gaseous Si2H6, name: disilane by PBE0-D3(BJ)//ωB97X-D3(BJ) => VIE 10.48 eV, adiabatic ionization energy 9.46 eV
gaseous NbEtF4, name: ethyltetrafluoroniobium by PBE0-D3(BJ)//ωB97X-D3(BJ) (remark: not checked against measurements) => VIE 10.60 eV, adiabatic ionization energy 9.21 eV, EA_vert 0.90 eV, adiabatic electron affinity EA_ad 1.56 eV, vertical electron detachment energy of the anion 2.10 eV
gaseous SeCl(OMe), name: chloro(methoxo)selenium by CCSD(T)//ωB97X-D3(BJ) (remark: not checked against measurements) => VIE 9.04 eV, adiabatic ionization energy 8.74 eV, EA_vert 0.06 eV, adiabatic electron affinity EA_ad 1.65 eV, vertical electron detachment energy of the anion 3.53 eV
gaseous HfCp(NH2), name: amido(cyclopentadienyl)hafnium by r2SCAN-D4//ωB97X-D3(BJ) (remark: not checked against measurements) => VIE 6.27 eV, adiabatic ionization energy 5.84 eV, EA_vert 0.31 eV, adiabatic electron affinity EA_ad 0.35 eV, vertical electron detachment energy of the anion 0.33 eV